{"compound": "monoclinic LaHf2Zn3In6", "space_group": "No. 12", "method": "DFT (PBEsol)", "lowest zone-center optical phonon frequency (negative if imaginary) [cm^-1]": 48.37}
{"compound": "HfTa3P4", "space_group": "Pm-3m", "method": "HSE06 hybrid DFT", "lowest zone-center optical phonon frequency (negative if imaginary) [cm^-1]": -89.80}
{"compound": "HP-bismuth trioxide", "space_group": "No. 159", "experimental value": "Bi2O3 (P21/c): refractive index 2.45 (at 589 nm)", "method": "r2SCAN meta-GGA", "lowest zone-center optical phonon frequency (negative if imaginary) [cm^-1]": 18.38, "average high-frequency dielectric constant": 6.385, "long-wavelength refractive index n∞ averaged over polarisation directions": 2.527, "ne − no": 0.038}
{"compound": "tetragonal LuMgNO", "space_group": "No. 123", "method": "DFT (PBEsol)", "lowest zone-center optical phonon frequency (negative if imaginary) [cm^-1]": 151.4}